formula & case & method & remark & peak cross-section of the O K-edge absorption (1st of 3 peaks) [Mb] & peak cross-section of the O K-edge absorption (2nd of 3 peaks) [Mb] & peak cross-section of the O K-edge absorption (3rd of 3 peaks) [Mb] \\
\hline
amorphous InGaZnO$_{4}$ (a-InGaZnO$_{4}$) & O atom (neighbours Zn at 1.87 Å (which has 4 O), In at 2.07 Å (6 O), In at 2.18 Å (5 O), In at 2.60 Å (6 O)), quenched, defect-free, sample ID 2, 1 eV broadening applied, energy calibrant: measured ZnO peak & LAK with a full core hole on r²SCAN geometries & not checked against measurements; a learned potential made the glass & 1.07 & 0.64 & 0.71 \\